Calculated properties

Crystal, Symmetry, System, Functional, Remark, Result
CaSiN2 (calcium silicon nitride), "P4/nmm, no. 129", -, MACE-MPA-0 (machine-learned potential), doubtful: the cell is unstable against strain in DFT, elastic modulus C11 174.5 GPa; elastic modulus C12 204.7 GPa; elastic modulus C13 73.58 GPa; elastic modulus C33 301.4 GPa; elastic modulus C44 70.13 GPa
MoRu, "Pm-3m, no. 221", -, DFT-LDA, doubtful: the cell is unstable against strain in DFT, elastic modulus C11 53.17 GPa; elastic modulus C12 436.3 GPa; elastic modulus C44 89.27 GPa
Ti3AuIn2, P4/mmm, on the lattice of Sc3AuIn2, MACE-MPA-0 (machine-learned potential), -, elastic modulus C11 26.56 GPa; elastic modulus C12 15.69 GPa; elastic modulus C13 38.62 GPa; elastic modulus C33 45.23 GPa; elastic modulus C44 22.77 GPa
Ti4TaGe5, "P4/mmm, no. 123", -, PET-OMat-S (machine-learned potential), -, elastic modulus C11 163.8 GPa; elastic modulus C12 92.27 GPa; elastic modulus C13 103.3 GPa; elastic modulus C33 180.3 GPa; elastic modulus C44 16.22 GPa
Ag2Se (silver selenide), "Pn-3m, no. 224", -, PET-OMAD-S (machine-learned potential), -, elastic modulus C11 38.13 GPa; elastic modulus C12 47.31 GPa; elastic modulus C44 -1.12 GPa
SiC (silicon carbide), "P-4m2, no. 115", -, GFN1-xTB (tight binding), doubtful: the cell is unstable against strain in DFT, elastic modulus C11 242.6 GPa; elastic modulus C12 96.38 GPa; elastic modulus C13 189.3 GPa; elastic modulus C33 399.4 GPa; elastic modulus C44 -68.16 GPa
Na2AgAuS2, "P-6m2, no. 187", -, PET-OMat-S (machine-learned potential), doubtful: the cell is unstable against strain in DFT, elastic modulus C11 84.20 GPa; elastic modulus C12 88.10 GPa; elastic modulus C13 15.99 GPa; elastic modulus C33 27.12 GPa; elastic modulus C44 7.97 GPa
La2AlO2, "I4/mmm, no. 139", -, MACE-MPA-0 (machine-learned potential), -, elastic modulus C11 117.4 GPa; elastic modulus C12 22.19 GPa; elastic modulus C13 33.99 GPa; elastic modulus C33 87.65 GPa; elastic modulus C44 -1.32 GPa
Pb, Im-3m, -, GGA-PBEsol, doubtful: the cell is unstable against strain in DFT, elastic modulus C11 31.61 GPa; elastic modulus C12 54.15 GPa; elastic modulus C44 20.66 GPa
TaCo5Zn4, "P4/mmm, no. 123", constrained to the TaPd5Zn4 lattice, MACE-MPA-0 (machine-learned potential), -, elastic modulus C11 102.4 GPa; elastic modulus C12 17.09 GPa; elastic modulus C13 36.00 GPa; elastic modulus C33 14.31 GPa; elastic modulus C44 55.63 GPa
Sr2Zr2N5, "P4/mmm, no. 123", -, MACE-MPA-0 (machine-learned potential), -, elastic modulus C11 118.8 GPa; elastic modulus C12 132.3 GPa; elastic modulus C13 82.81 GPa; elastic modulus C33 111.7 GPa; elastic modulus C44 27.84 GPa
MgPt2Ga, "Fm-3m, no. 225", -, PET-OMat-S (machine-learned potential), doubtful: the cell is unstable against strain in DFT, elastic modulus C11 109.5 GPa; elastic modulus C12 165.2 GPa; elastic modulus C44 66.97 GPa
Y2BiS2, "I4/mmm, no. 139", -, MACE-MPA-0 (machine-learned potential), doubtful: the cell is unstable against strain in DFT, elastic modulus C11 42.21 GPa; elastic modulus C12 47.73 GPa; elastic modulus C13 26.08 GPa; elastic modulus C33 61.15 GPa; elastic modulus C44 -25.54 GPa
Ca3Al3Sn2VO14, "P321, no. 150", -, MACE-MPA-0 (machine-learned potential), -, elastic modulus C11 46.87 GPa; elastic modulus C12 149.4 GPa; elastic modulus C13 65.25 GPa; elastic modulus C33 193.5 GPa; elastic modulus C44 17.78 GPa
InAu2Sb, "P4/mmm, no. 123", -, PET-OMAD-S (machine-learned potential), -, elastic modulus C11 91.90 GPa; elastic modulus C12 92.33 GPa; elastic modulus C13 47.00 GPa; elastic modulus C33 154.8 GPa; elastic modulus C44 -1.71 GPa
Ga7P2N4Sb, R3m, -, PET-OMAD-S (machine-learned potential), -, elastic modulus C11 154.0 GPa; elastic modulus C12 69.01 GPa; elastic modulus C13 40.98 GPa; elastic modulus C33 138.2 GPa; elastic modulus C44 -13.37 GPa
AuNi8CuSn2, "P3m1, no. 156", -, PET-OMat-S (machine-learned potential), -, elastic modulus C11 253.6 GPa; elastic modulus C12 137.1 GPa; elastic modulus C13 100.7 GPa; elastic modulus C33 285.6 GPa; elastic modulus C44 20.19 GPa
Au7Pb, "Fm-3m, no. 225", -, GGA-PBEsol, -, elastic modulus C11 151.5 GPa; elastic modulus C12 136.9 GPa; elastic modulus C44 20.19 GPa
Rb2KIn3Sb2, R-3m, -, MACE-MPA-0 (machine-learned potential), -, elastic modulus C11 22.16 GPa; elastic modulus C12 13.40 GPa; elastic modulus C13 4.26 GPa; elastic modulus C33 18.18 GPa; elastic modulus C44 0.80 GPa
Ta3Ni4, "I4/mmm, no. 139", -, EAM (force field), doubtful: it relaxed to a cell whose proportions differ from the given one's by over 8%, elastic modulus C11 122.4 GPa; elastic modulus C12 144.4 GPa; elastic modulus C13 117.2 GPa; elastic modulus C33 168.7 GPa; elastic modulus C44 64.64 GPa
InSeBr (indium selenide bromide), "P63mc, no. 186", -, HSE06+D3, doubtful: the cell is unstable against strain in DFT, elastic modulus C11 42.68 GPa; elastic modulus C12 52.74 GPa; elastic modulus C13 6.40 GPa; elastic modulus C33 17.73 GPa; elastic modulus C44 3.60 GPa
Ca2Zr2N5, "P4/mmm, no. 123", constrained to the Ba2Zr2N5 lattice, MACE-MPA-0 (machine-learned potential), -, elastic modulus C11 58.68 GPa; elastic modulus C12 46.03 GPa; elastic modulus C13 12.87 GPa; elastic modulus C33 48.40 GPa; elastic modulus C44 -13.84 GPa
Cu2Se (copper(I) selenide), "Pn-3m, no. 224", -, GGA-PBEsol, -, elastic modulus C11 60.60 GPa; elastic modulus C12 59.74 GPa; elastic modulus C44 -1.32 GPa
RuIrCuZn, F-43m, -, PET-OMat-S (machine-learned potential), -, elastic modulus C11 159.7 GPa; elastic modulus C12 217.9 GPa; elastic modulus C44 100.7 GPa
AgCu2Al3, "P-3m1, no. 164", -, EAM (force field), -, elastic modulus C11 73.37 GPa; elastic modulus C12 68.19 GPa; elastic modulus C13 52.60 GPa; elastic modulus C33 153.8 GPa; elastic modulus C44 -0.83 GPa
BaAgAsS4, "I-4, no. 82", -, SevenNet-0 (machine-learned potential), -, elastic modulus C11 43.05 GPa; elastic modulus C12 22.53 GPa; elastic modulus C13 18.49 GPa; elastic modulus C33 17.73 GPa; elastic modulus C44 -8.71 GPa
Sr2ReRhO6, "R-3, no. 148", -, CHGNet 0.3.0 (machine-learned potential), -, elastic modulus C11 175.6 GPa; elastic modulus C12 156.0 GPa; elastic modulus C13 119.2 GPa; elastic modulus C33 188.7 GPa; elastic modulus C44 10.43 GPa
NbAl4, "I4/m, no. 87", -, r²SCAN, doubtful: the cell is unstable against strain in DFT, elastic modulus C11 114.6 GPa; elastic modulus C12 155.2 GPa; elastic modulus C13 80.68 GPa; elastic modulus C33 193.8 GPa; elastic modulus C44 63.64 GPa
U2PN2, I4/mmm, -, r²SCAN, doubtful, elastic modulus C11 271.6 GPa; elastic modulus C12 62.50 GPa; elastic modulus C13 60.26 GPa; elastic modulus C33 223.5 GPa; elastic modulus C44 -90.13 GPa
Pt5CuAl4, P4/mmm, -, r²SCAN, doubtful: the cell is unstable against strain in DFT, elastic modulus C11 198.5 GPa; elastic modulus C12 247.8 GPa; elastic modulus C13 145.0 GPa; elastic modulus C33 387.5 GPa; elastic modulus C44 82.80 GPa
Ta4RhIn, I422, -, r²SCAN, doubtful: the cell is unstable against strain in DFT, elastic modulus C11 230.0 GPa; elastic modulus C12 218.6 GPa; elastic modulus C13 155.8 GPa; elastic modulus C33 303.3 GPa; elastic modulus C44 -26.59 GPa
ZrTeBrI, "R3m, no. 160", -, rev-vdW-DF2, doubtful: the cell is unstable against strain in DFT, elastic modulus C11 36.18 GPa; elastic modulus C12 81.99 GPa; elastic modulus C13 11.87 GPa; elastic modulus C33 21.65 GPa; elastic modulus C44 5.68 GPa